compound; case; theory; remark; Zn 2p XPS binding energy shift vs. the mean over Zn atoms in the defect-free film [eV]
reduced-density amorphous InGaZnO4 (ρ = 4.75 g cm⁻³); "Zn atom (neighbours O at 1.89, 1.91 and 1.93 Å; nearest metal In at 3.22 Å; 3.29 Å from the defect) at interstitial H (charge +1; as a hydroxyl; nearest metals Zn at 2.4 Å, Ga at 2.5 Å, Zn at 2.7 Å, Zn at 3.3 Å and Zn at 3.3 Å)"; HSE06 ΔSCF on r2SCAN geometries; "not checked against measurements; a learned potential made the glass; includes a lasting rearrangement of the glass; without the cell's charged background, about 0.2 eV higher per unit of positive charge"; 0.33